P-doped AlN (P63mc, 2.78% of N sites substituted, 1.3×10²¹ cm⁻³), periodically repeated neutral dopants, lattice constants fixed at the undoped r2SCAN values, no SOC by LAK on r2SCAN geometries (remark: not checked against measurements) => host-core-aligned shift of the conduction band minimum (CBM) with doping -0.003 eV, retained spectral weight at the conduction band minimum (CBM) 91 %, P contribution to the conduction band minimum 0.7 %
P-3m1 HfS2 doped with 3.1×10^20 cm^-3 As on S sites (1.04% substitution), layered bulk, neutral dopants in a periodic supercell, undoped r2SCAN+rVV10 lattice parameters, without SOC by LAK on r2SCAN+rVV10 geometries (remark: not checked against measurements) => host-core-aligned shift of the conduction band minimum (CBM) with doping 0.007 eV, retained spectral weight at the conduction band minimum (CBM) 99 %, As contribution to the conduction band minimum 0.1 %, energy of the minority-spin conduction band edge relative to the majority-spin edge 0.004 eV
B-doped InGaZnO4 (R3m, 25% of Zn sites substituted, 3.1×10²¹ cm⁻³), crystalline, separate Ga and Zn layers, periodic dopants (q = 0, site sym. m), undoped r2SCAN cell, w/o SOC by LAK on r2SCAN geometries (remark: not checked against measurements; the host is distorted throughout the cell; another form is close in energy, and other methods may prefer it) => host-core-aligned shift of the conduction band minimum (CBM) with doping -0.117 eV, retained spectral weight at the conduction band minimum (CBM) 93 %, B contribution to the conduction band minimum 1.0 %
heavily doped AlP (F-43m) with 1.56% substitution of P by Si ([Si] = 3.8×10²⁰ cm⁻³), ordered neutral dopants, r2SCAN lattice parameters of the pristine host, site symmetry -43m, spin-orbit coupling neglected by LAK on r2SCAN geometries (remark: not checked against measurements; another form is close in energy, and other methods may prefer it; its carriers are neither clearly free nor bound) => host-core-aligned shift of the conduction band minimum (CBM) with doping 0.015 eV, retained spectral weight at the conduction band minimum (CBM) 100 %, Si contribution to the conduction band minimum 0.5 %, energy of the minority-spin conduction band edge relative to the majority-spin edge 0.003 eV
γ-polytype InSe (R3m) where N occupies 6.25% of the Se sites, dopant density 1.1 × 10²¹ cm⁻³, layered bulk crystal, neutral dopants repeated periodically, site touching 3 In in the upper half of its layer along z, lattice constants of the undoped crystal (r2SCAN+rVV10), site symmetry 3m, SOC excluded by LAK on r2SCAN+rVV10 geometries (remark: not checked against measurements; another form is close in energy, and other methods may prefer it; its carriers are neither clearly free nor bound) => host-core-aligned shift of the conduction band minimum (CBM) with doping -0.252 eV, retained spectral weight at the conduction band minimum (CBM) 79 %, N contribution to the conduction band minimum 4.4 %, energy of the minority-spin conduction band edge relative to the majority-spin edge 0.071 eV
P-4m2 Si3Ge with 7.5×10²⁰ Mn atoms/cm³ occupying 2.08% of the Si positions, ordered alloy, periodic neutral dopants, 2Si+2Ge neighbor site, undoped r2SCAN lattice parameters, site sym. mm2, w/o SOC by LAK on r2SCAN geometries (remark: not checked against measurements; another form is close in energy, and other methods may prefer it; its carriers are neither clearly free nor bound) => host-core-aligned shift of the conduction band minimum (CBM) with doping 0.058 eV, retained spectral weight at the conduction band minimum (CBM) 92 %, Mn contribution to the conduction band minimum 2.7 %, energy of the minority-spin conduction band edge relative to the majority-spin edge -0.029 eV
4H polytype of SiC (P6₃mc) in which antimony occupies 0.781% of the carbon sites (3.8×10²⁰ dopants per cm³), neutral dopant in a periodic supercell, hexagonal site with 4 Si neighbors, undoped r2SCAN lattice parameters, 3m site symmetry, without SOC by r²SCAN (remark: not checked against measurements; another form is close in energy, and other methods may prefer it) => host-core-aligned shift of the conduction band minimum (CBM) with doping -0.063 eV, retained spectral weight at the conduction band minimum (CBM) 88 %, Sb contribution to the conduction band minimum 2.0 %
diamond (Fd-3m structure) in which thallium substitutes for 1.56% of the carbon atoms (2.8×10²¹ impurities per cubic centimeter), periodically repeated neutral dopants, lattice constants fixed at the undoped r2SCAN values, no SOC by TASK on r2SCAN geometries (remark: not checked against measurements) => host-core-aligned shift of the conduction band minimum (CBM) with doping 0.041 eV, retained spectral weight at the conduction band minimum (CBM) 86 %, Tl contribution to the conduction band minimum 2.9 %, energy of the minority-spin conduction band edge relative to the majority-spin edge 0.024 eV